Simulation summary

Compound	Space group	System	Functional	Result
Co1 Fe1	Cmmm, orthorhombic	(010) facet, 4.0-Å-thick slab	DFT (PBEsol)	density of states N(E) averaged over approximately EF ± 0.2 eV 0.826 states/eV per atom; spin polarization ratio near the Fermi energy -60.88 %; max. atomic spin moment ms 2.814 μ_B
Co1 O1 Pd1 Se1	R3m, rhombohedral	(11-20) facet, 6.3-Å-thick slab	DFT (PBE)	density of states N(E) averaged over approximately EF ± 0.2 eV 0.608 states/eV per atom
Ba1 Hf1 O2	R3m, rhombohedral	(11-20) facet, 7.3-Å-thick slab	DFT (PBE)	density of states N(E) averaged over approximately EF ± 0.2 eV 0.681 states/eV per atom
Ge3 Sn4	C2/m, monoclinic	-	DFT (PBEsol)	density of states N(E) averaged over approximately EF ± 0.2 eV 0.451 states/eV per atom
tetragonal CsO2	-	-	PBE+D3	density of states N(E) averaged over approximately EF ± 0.2 eV 2.286 states/eV per atom; average electron speed at the Fermi level 0.800 10⁵ m/s
C1 Te2 Ti2	I4/mmm, tetragonal	-	rev-vdW-DF2	density of states N(E) averaged over approximately EF ± 0.2 eV 0.810 states/eV per atom
WMoSi4	Cmmm	(100) surface, 9.0 Å film	DFT (PBEsol)	density of states N(E) averaged over approximately EF ± 0.2 eV 0.463 states/eV per atom
Co3 Pd2	-	(001)-oriented slab, film thickness ~8 Å, {210}-oriented with respect to the parent cubic axes, Ag in place of the outermost Pd	DFT (PBEsol)	density of states N(E) averaged over approximately EF ± 0.2 eV 1.118 states/eV per atom; spin polarization ratio near the Fermi energy -70.87 %; max. atomic spin moment ms 1.847 μ_B
HfMoP	P-62m	(10-10) surface, 17.8 Å film	DFT (PBEsol)	density of states N(E) averaged over approximately EF ± 0.2 eV 0.482 states/eV per atom
Ni1 Si1	-	(100)-oriented slab, ~10 Å thick	DFT (PBEsol)	density of states N(E) averaged over approximately EF ± 0.2 eV 0.427 states/eV per atom
Ge2 Ir1 Ni1	Pmn2_1, orthorhombic	(100) facet, 7.3-Å-thick slab	DFT (PBE)	density of states N(E) averaged over approximately EF ± 0.2 eV 0.621 states/eV per atom
beta-CoGa	-	-	DFT (PBEsol)	density of states N(E) averaged over approximately EF ± 0.2 eV 0.646 states/eV per atom; average electron speed at the Fermi level 2.655 10⁵ m/s
anti-CdI2-type Ti2O	-	(10-10) facet, 10.2-Å-thick slab	DFT (PBE)	density of states N(E) averaged over approximately EF ± 0.2 eV 1.210 states/eV per atom
TiCoNiAl	P4mm	(110) surface, 8.3 Å film	DFT (PBEsol)	density of states N(E) averaged over approximately EF ± 0.2 eV 0.739 states/eV per atom
Ir5 Ru1	C2/m, monoclinic	(100) facet, 8.8-Å-thick slab	DFT (LDA)	density of states N(E) averaged over approximately EF ± 0.2 eV 0.845 states/eV per atom
millerite (NiS)	R3m	-	DFT (PBEsol)	density of states N(E) averaged over approximately EF ± 0.2 eV 0.465 states/eV per atom